DFT results

PBEsol run on spinel ZnCo2S4, uniaxial [001] strain of +2% finished: crystal density = 4.799 g/cc, mean distance to the closest neighbouring atom = 2.246 Å, distance from sulfur to the closest atom in its first coordination shell = 2.234 Å, longest S–X distance (X = first-shell neighbor) = 2.323 Å, avg. transverse strain εT = -0.639 %
PBE run on SnGeSb4Te8 (No. 12), biaxially strained by -1.6% in the (100) plane finished: DOS within ~0.4 eV of EF = 0.435 states/eV per atom, energy difference ΔE with respect to the unstrained lattice = 2.997 meV/atom, average of the two in-plane principal stresses (tension taken as positive) = -0.924 GPa
SevenNet-0+D3(BJ) (machine-learned potential) run on YScAl2O6 (P-3m1) finished: Hill shear modulus = 86.68 GPa, polycrystalline Young's modulus (Hill) = 225.1 GPa, elastic stiffness c11 = 264.4 GPa, elastic stiffness c12 = 135.4 GPa, elastic stiffness c13 = 144.6 GPa, elastic stiffness c33 = 301.1 GPa
r²SCAN run on ZnCdSSe (Pm), -2% uniaxial strain along [010] finished: unit-cell parameter a = 7.163 Å, unit-cell edge length b = 3.972 Å, lattice constant c = 7.169 Å, crystal density = 5.042 g/cc, mean distance to the closest neighbouring atom = 2.425 Å, distance from cadmium to the closest atom in its first coordination shell = 2.531 Å
WC run on Cr2MnFe (P4/mmm) (remark: doubtful) finished: mean Fermi velocity ⟨vF⟩ = 1.683 10⁵ m/s
CHGNet 0.3.0 (machine-learned potential) run on Ag2PdSn (No. 6), biaxially strained by -0.5% in the (100) plane (remark: doubtful: it relaxed to a cell whose proportions differ from the given one's by over 8%) finished: mean atomic volume = 18.7 Å^3/atom
vdW-DF-C09 run on Sc2AgTiN4 (No. 187) finished: DOS within ~0.2 eV of EF = 0.197 states/eV per atom
PBEsol run on ordered Zr0.25Hf0.75O2 (No. 21) (remark: doubtful) finished: hole conductivity effective mass (directional harmonic mean) = 1.089 m0
PET-OMat-S (machine-learned potential) run on PtPdIr2Si4 (No. 6) finished: mean atomic volume = 14.9 Å^3/atom
r2SCAN+D3(BJ) run on P-AuBr (remark: doubtful: it includes the strain energy of another functional's geometry) finished: relative energy vs. the I41/amd polymorph = -18.94 meV/atom
B3LYP run on rutile (TiO2) finished: calculated direct band gap = 3.640 eV [measured: smallest direct gap = 3.2 eV (rutile)]
TPSS run on HfZrTi2O8 (Pmm2), at 5 GPa finished: calculated E_gap = 2.42 eV
PBE+D4 run on ordered Mg0.5Zn0.5F2 (No. 65), biaxially strained by -1.5% in the (001) plane finished: energy difference ΔE with respect to the unstrained lattice = 2.544 meV/atom, average of the two in-plane principal stresses (tension taken as positive) = -2.357 GPa
PBE+D3(BJ) run on TaAsF (No. 156) finished: crystal density = 9.466 g/cc, mean distance to the closest neighbouring atom = 2.414 Å, unit-cell parameter a = 2.895 Å, ⟨d⟩ from the As site to its 3 NNs = 2.759 Å
PBEsol run on W2GeSiO8 (I-4) finished: DOS within ~0.4 eV of EF = 0.414 states/eV per atom
revTPSS run on ordered CdS0.8Se0.2 (No. 139) (remark: doubtful: it includes the strain energy of another functional's geometry) finished: formation enthalpy = -0.50 eV atom⁻¹
rigid-ion Morse (force field) run on ordered Ba0.5Sr0.5O (No. 166), biaxially strained by -1.5% in the (0001) plane finished: energy difference ΔE with respect to the unstrained lattice = 2.504 meV/atom, average of the two in-plane principal stresses (tension taken as positive) = -1.446 GPa
r²SCAN run on ZrTiNb4N6 (No. 5) finished: distance from niobium to the closest atom in its first coordination shell = 2.139 Å, longest Nb–X distance (X = first-shell neighbor) = 2.306 Å
PET-OMat-S (machine-learned potential) run on SnGeC3 (Cm) finished: formation enthalpy = 1.01 eV atom⁻¹
HSE03 run on WV3O8 (No. 65) finished: largest on-site spin moment = 1.378 μ_B
PBEsol run on MgScGaC2 (No. 115) (remark: doubtful) finished: lowest zone-centre optic mode frequency (negative when imaginary) = -72.07 cm-1
PBEsol run on ZrSiO4 (Cmmm), at 6 GPa finished: lowest zone-centre optic mode frequency (negative when imaginary) = 110.5 cm-1
PBE run on ordered NiSi0.25Ge0.75 (No. 6) finished: distance from silicon to the closest atom in its first coordination shell = 2.281 Å, longest Si–X distance (X = first-shell neighbor) = 2.456 Å
PBE run on Ca2N (No. 166), pressure: 1.5 GPa finished: volumetric change = -4.183 %
PBE run on ordered Ta0.5Nb0.5Rh3 (No. 123) (remark: doubtful: it includes the strain energy of another functional's geometry) finished: formation enthalpy = -0.54 eV atom⁻¹
PBEsol run on Pb2ZrTiO6 (P4/mmm), on the lattice of Ba2ZrTiO6 finished: lowest zone-centre optic mode frequency (negative when imaginary) = -285.6 cm-1
rev-vdW-DF2 run on InPbS (No. 166), pressure: 3 GPa finished: unit-cell parameter a = 3.658 Å, lattice constant c = 41.80 Å, crystal density = 7.285 g/cc, mean distance to the closest neighbouring atom = 2.656 Å, distance from lead to the closest atom in its first coordination shell = 2.975 Å, longest Pb–X distance (X = first-shell neighbor) = 2.975 Å
MACE-MPA-0 (machine-learned potential) run on ordered PbS0.5Se0.5 (No. 166), pressure: 2 GPa finished: mean atomic volume = 27.6 Å^3/atom
HSE06 run on Al4AsSb3 (P-43m) finished: calculated E_gap = 1.42 eV
PBE run on CdMnTe2 (Cm), +3% uniaxial strain along [100] (remark: doubtful) finished: hole conductivity effective mass (directional harmonic mean) = 0.308 m0
PBEsol run on ZrSnO4 (No. 5), biaxially strained by +1% in the (001) plane finished: CBM effective mass = 0.78 m0
revPBE run on half-Heusler MnCoSb (No. 216) finished: DOS within ~0.2 eV of EF = 0.594 states/eV per atom, mean Fermi velocity ⟨vF⟩ = 3.266 10⁵ m/s, spin polarization near the Fermi level = 84.37 %, largest on-site spin moment = 3.222 μ_B